Computed values

We ran r2SCAN on substitutional Cd on the Ag site (CdAg) in silver subfluoride (Ag<sub>2</sub>F) (space group P-3m1, #164) (substitution level 1/18) and found that its unit cell dimension a is 3.008 Å, its cell parameter along the c axis is 5.735 Å, its mean dopant-site bond length (CN = 3) is 2.306 Å and its per-atom volume change ΔV/V<sub>0</sub> is 1.097 %.